DFT results

r2SCAN-D4//ωB97X-D3(BJ) run on gas-phase formation of HfCl3I and HCl from HfCl4 and HI by protonolysis (remark: the same calculation in ωB97M-V missed its lab check on transition metals' reaction enthalpies) finished: enthalpy of reaction at 298 K = 17.8 kJ mol⁻¹
r2SCAN meta-GGA run on an O vacancy holding one H in amorphous Ga2O3, charge 0, with H bonded to Ga at 1.58 Å, and 2.79 Å from the nearest O (remark: a learned potential made the glass) finished: q_Bader(H) = -0.38 e
rev-vdW-DF2 run on MoF5 on the (110) surface of molybdenum precovered with 10.7 hydrogen atoms per nm², slab cell with a surface area of 1.12 nm² (remark: this method missed its lab check on clean surfaces; an adsorbed state may be short-lived; it may split as it lands) finished: adsorption energy difference from the bare surface (positive if weaker) = 0.83 eV
HSE06-D3(BJ)//r2SCAN+rVV10 run on otherwise clean Si(001)-(2×1) surface, reaction H* + H* → H2(g) (recombinative desorption) at neighbouring atoms of two dimers in one row (Si-H and C-H), in-plane supercell area 2.36 nm² (remark: r2SCAN+rVV10 missed its lab check on barriers; a state with two lone dangling bonds may have a lower, spin-polarized form) finished: activation energy barrier (E_a) = 2.86 eV, backward barrier from the adsorbed products = 0.92 eV
ωB97X-D3(BJ) run on gaseous CF2ClBr⁺, doublet, cation of: bromochlorodifluoromethane finished: center–ligand internuclear distance R(C–F) = 1.291 angstrom, distance between the carbon and chlorine atoms = 1.754 angstrom, distance between the carbon and bromine atoms = 1.999 angstrom, Br-C-Cl bond angle = 91 degrees, Br-C-F bond angle = 111 degrees, Cl-C-F bond angle = 114 degrees
ωB97M-V/SMD//B3LYP-D4 run on aqueous cleavage of the Hf-O bond of Hf(OH)3-OAl(OH)2(H2O) (a cluster model of doped or mixed HfO2) by HCl, 3 additional explicit water molecules, 1 M preassociated etchant, incoming ligand binds to the metal first (remark: this method missed its lab check; the metal has fewer neighbors than in many solids, so may react far more easily than its film; the metal may hold too few waters; ωB97M-V's barriers on metals are below measured ones; forms with a further bridge, which can be much lower, were left out) finished: Gibbs free energy barrier at 25 °C (largest rise from the reactants or any preceding minimum) = 56.5 kJ mol⁻¹, log10 of the Eyring rate constant per bond (s⁻¹) at 25 °C and 1 M preassociated etchant = 2.9
LAK on r2SCAN geometries run on amorphous In-Ga-Zn-O (In:Ga:Zn = 10:1:1), O atom (bonded to 4 In at 2.17 to 2.30 Å), defect-free, melt-quenched sample 4 (remark: such values missed their lab check; a learned potential made the glass) finished: oxygen-17 quadrupolar coupling C_Q = 2.01 MHz
r2SCAN with HSE06 band edges run on cubic Dy2O3, tungsten at an interstitial site (remark: a lower state may be missing; an unsure finite-size correction; a charge may not be stable; such peaks were too low in GaN) finished: PL peak position for radiative hole capture by the +2 charge state = 2.28 eV
HSE06-D3(BJ)//r2SCAN+rVV10 run on OH-terminated amorphous InGaZnO4 (6.9 OH/nm²), reaction O-AlMe2* + H2O → O-AlMe(OH)* + CH4 (co-reactant's ligand exchange; following O-H* + AlMe3 → O-AlMe2* + CH4; the grafted Al is bonded to one O and one OH of the surface), in-plane supercell area 1.16 nm² (remark: r2SCAN+rVV10 missed its lab check on barriers; one patch of a glass that a learned potential made; other bonds change too; the barrier may be largely the molecule's release from another site) finished: activation energy from the adsorbed state = 0.91 eV, ΔE_TS with reactants at infinite separation as reference = 0.14 eV, backward barrier from the adsorbed products = 0.93 eV
HSE06 ΔSCF on r2SCAN geometries run on amorphous In-Ga-Zn-O (In:Ga:Zn = 2:2:1), Ga atom (neighbours O at 1.88, 1.89, 1.95, 2.01 and 2.08 Å; nearest metal Zn at 2.80 Å), defect-free, melt-quenched sample 6 (remark: not checked against measurements; a learned potential made the glass) finished: Ga 2p core-level binding energy shift relative to the Ga average in the defect-free film = -0.11 eV
LAK on r2SCAN geometries run on amorphous In-Ga-Zn oxide (In:Ga:Zn = 1:1:2), O atom (bonded to 3 In and 1 Ga; to 2 In and 1 Ga without the defect; 2.59 Å from the defect) at interstitial H (charge -1; as a hydroxyl; nearest metals Ga at 2.3 Å, Zn at 2.4 Å, Zn at 2.5 Å, Ga at 2.6 Å and In at 2.8 Å) (remark: such values missed their lab check; a learned potential made the glass; metals trap two of the electrons, and in HSE06 such forms are almost never as stable as charge +1; includes a lasting rearrangement of the glass) finished: oxygen-17 quadrupolar coupling C_Q = 3.11 MHz
CCSD(T)//ωB97X-D3(BJ) run on the gas-phase dissociative electron attachment e⁻ + SbH2(NEtMe) → SbH2 + NEtMe⁻ (remark: not checked against measurements) finished: thermodynamic threshold (T = 0 K) = 1.43 eV
r2SCAN+rVV10 run on clean (110) facet of W, reaction IiPr → C9H15N2* + H* (by C-H scission; IiPr = 1,3-diisopropylimidazol-2-ylidene), in-plane cell area 1.13 nm² (remark: this method missed its lab check on barriers) finished: activation barrier from the adsorbed state = 0.52 eV, ΔE‡ relative to the separated reactants = -3.53 eV
r2SCAN+rVV10//rev-vdW-DF2 run on rhombohedral B4C (remark: on a k-mesh that can miss the band edges) finished: calculated band gap = 1.8 eV [lab value: band gap 2.09 eV (optical measurements)]
B3LYP-D4/C-PCM run on transition state 1 in the aqueous-phase Si–O scission of the SiO2 model cluster Si(OH)3-OSi(OH)3 by NH3, 3 further explicit waters, etchant at 1 mol/L, associative path; at this point: Si-N forms finished: r(Si–O_leaving) = 1.631 angstrom, absolute value of the imaginary frequency = 187 cm^-1, forming Si–N bond distance = 2.399 angstrom, angle between the forming bond and the leaving-group bond = 81 degrees
ωB97M-V/SMD//B3LYP-D4 run on third transition state in the aqueous cleavage of the Si-O bond of Si(OH)3-OAl(OH)3⁻ (a cluster model of a silicate of Al) by HF, 3 further explicit waters, etchant at 1 mol/L, associative path; at this point: Si-O breaks finished: Si–O(leaving group) Wiberg bond index = 0.21, intrinsic atomic orbital (IAO) charge on the Si center = 1.94 e, IAO charge on the leaving O = -0.93 e
DFT-LDA run on polar Pca2₁ Hf0.5Zr0.5O2 containing Sc on 6.25% of cation sites together with compensating O-site vacancies on 1.56% of O sites, ε = +1% (biaxial), (001) film, Hf15Zr15Sc2O63 SQS supercell, uniform P reversal along the tetragonal-mediated path (remark: not checked against measurements) finished: ΔE_sw (switching barrier) = 48.3 meV per formula unit, ΔE between final and initial polarization states, E_final − E_initial, with dopants kept on their original sites = 5.7 meV per formula unit, c-axis spontaneous polarization, half the polarization change on switching = 50.0 μC cm⁻²
r2SCAN+rVV10 run on NH2/NH-terminated β-Si3N4(0001) (6.0 NH2/nm², 6.0 NH/nm²), etch step (*N)2(*NH)SiBr + H2O(g) → (*N)2SiBr(OH)···*NH2 (H2O adding across the Si-N back bond (to *NH)), A_cell = 1.50 nm² (remark: other bonds change too; the product isn't quite the equation's) finished: ΔZPE of reaction, from isolated reactants to product = 0.11 eV
r2SCAN on rescaled PBEsol geometries run on Co [No. 194], unsupported Ø 0.87 nm nanowire with [2-1-10] axial orientation, made, 14 atoms per unit cell finished: max. site magnetic moment = 1.97 μ_B, lowest site magnetic moment (largest moment taken as positive) = 1.80 μ_B, sum of local magnetic moments per 14-atom cell = 26.50 μ_B
GGA-PBEsol run on zinc-blende Ge0.5Si0.5, magnesium at an interstitial site, ordered structure, +2 charge state finished: interatomic separation r(Mg-Si) for the 4 Si atoms closest to Mg = 2.55 angstrom, Mg–Si bond-stretching stiffness for each of the 4 Si atoms closest to Mg = 4.4 eV/Å², interatomic separation r(Mg-Ge) for the 6 Ge atoms closest to Mg = 2.83 angstrom, Mg–Ge bond-stretching stiffness for each of the 6 Ge atoms closest to Mg = 1.8 eV/Å²
ωB97M-V//r2SCAN+rVV10 run on a-SiO2 with a surface OH coverage of 4.1 per nm², reaction O-H* + RuCp2 → O-Ru(C5H5)* + CpH (RuCp2 = bis(cyclopentadienyl)ruthenium) at a full inhibitor layer of acetic acid (bound by AcOH + OH* → C2H3O2* + H2O; 3.4 per nm²), in-plane cell area 1.45 nm² (remark: not checked against measurements; an unconfirmed saddle; one patch of a glass that a learned potential made; the slab has a lower form) finished: ΔE‡ relative to the separated reactants = 2.78 eV, activation barrier from the adsorbed state = 3.53 eV, shift of the transition-state energy by the inhibitor, inhibited less uninhibited surface, each at its best site = 1.97 eV
RPBE ΔSCF on r2SCAN+rVV10 geometries run on gaseous tris(diethylamido)aluminium (Al(NEt2)3), C atom (bonded to 2 H, N and C; one of 6 alike), isolated molecule (remark: its lab check passed, but lacked some of these elements) finished: C 1s core ionization energy (vacuum-level reference, calibrated using one measured peak) = 290.75 eV, C 1s binding energy shift relative to C bonded to 4 H in gas-phase CH4 = -0.09 eV
scalar-relativistic MP2 run on isolated neutral In–W atom pair, lowest-energy electronic solution found, head-on encounter, energy as E_CM (remark: not checked against measurements; lacks spin-orbit coupling, which matters here; less sure, as one determinant describes the pair poorly) finished: internuclear separation at closest approach for E = 10 eV = 1.783 angstrom
G0W0@PBEsol on r2SCAN+rVV10 geometries run on anatase-type SnO2 [I41/amd] (remark: not checked against measurements) finished: calculated band gap = 3.7 eV [lab value: SnO2 (P42/mnm): band gap 3.7 eV (n-type)]